1. rhombohedral AgAuCl2 [R-3m, no. 166]: PET-MAD-S 1.6 (machine-learned potential) lowest zone-center optical phonon frequency (negative if imaginary) -85.06 cm-1
2. rhombohedral Mn3PO7 [R3m, no. 160]: MACE-MPA-0 (machine-learned potential) lowest zone-center optical phonon frequency (negative if imaginary) -84.61 cm-1
3. beta-cristobalite silica [Fd-3m, no. 227], +1% biaxial strain in the (111) plane: Tersoff (force field) lowest zone-center optical phonon frequency (negative if imaginary) -257.7 cm-1
4. HfZrS3Se [P3m1], +3.6% biaxial strain in the (0001) plane, other dimensions held: MACE-MPA-0+D3(BJ) (machine-learned potential) lowest zone-center optical phonon frequency (negative if imaginary) 19.82 cm-1
5. trigonal In4YAs3N8 [P3m1, no. 156]: MACE-MPA-0 (machine-learned potential) lowest zone-center optical phonon frequency (negative if imaginary) -165.0 cm-1
6. tetragonal Ti2CuAl [P4/mmm, no. 123]: EAM (force field) lowest zone-center optical phonon frequency (negative if imaginary) 67.32 cm-1
7. rhombohedral Sc3YGaN5 [R3m, no. 160]: PBE lowest zone-center optical phonon frequency (negative if imaginary) 79.34 cm-1
8. rhombohedral K4CdP2 [R-3m, no. 166], +1.6% uniaxial strain along [11-20], other dimensions held: PBEsol lowest zone-center optical phonon frequency (negative if imaginary) 51.05 cm-1
9. rhombohedral magnesium metasilicate [R32, no. 155]: MACE-MPA-0+D3(BJ) (machine-learned potential) lowest zone-center optical phonon frequency (negative if imaginary) 213.1 cm-1
10. trigonal ScAu2FeO4 [P-3m1, no. 164]: MACE-MPA-0 (machine-learned potential) (remark: not the ground state) lowest zone-center optical phonon frequency (negative if imaginary) 51.82 cm-1
11. orthorhombic GaBAsSb [Pmm2, no. 25]: MACE-MPA-0 (machine-learned potential) (remark: doubtful: it relaxed to a cell whose proportions differ from the given one's by over 8%) lowest zone-center optical phonon frequency (negative if imaginary) 78.47 cm-1
12. trigonal ordered Cd0.5Hg0.5Se [P3m1, no. 156], -4.5% biaxial strain in the (11-20) plane: Stillinger-Weber (force field) lowest zone-center optical phonon frequency (negative if imaginary) 57.66 cm-1